Calculated properties

[r2SCAN+rVV10] anatase TiO2(001) surface hydroxylated with 4.7 singly coordinated (terminal) OH per nm², reaction O-Ti(OiPr)3* + O → O-Ti(OiPr)2(OCMe2)* + OH (hydrogen abstraction by a radical; following O-H* + Ti(OiPr)4 → O-Ti(OiPr)3* + iPrOH; the grafted Ti is bonded to one O and one OH of the surface), 1.28 nm² cell (remark: its electronic state is in doubt): zero-point energy correction to the reaction energy from the separated reactants to the separated products = -0.10 eV
[r2SCAN+rVV10] LiF (100), ligand transfer F* + B(CH3)3 → CH3* + BF(CH3)2, which hands CH3 to a top Li atom (originally bonded to 5 F), 1.18 nm² cell (remark: the ligand ends on another atom): zero-point energy correction to the reaction energy, from separated reactants to separated products = -0.04 eV
[r2SCAN+rVV10] Ta3N5 (amorphous), reaction Ta-N + H2 → Ta-H + H-N of one molecule with one Ta-N bond, at one 2.01 Å bond picked as typical, with the attacked Ta bonded to 6 N, and the leaving N to 4 Ta at angles of 87°, 94° and 152° to the bond (remark: a learned potential made the glass; other bonds change too; the attacked bond doesn't fully break): ΔZPE of reaction (vs. free molecule + bare glass) = 0.25 eV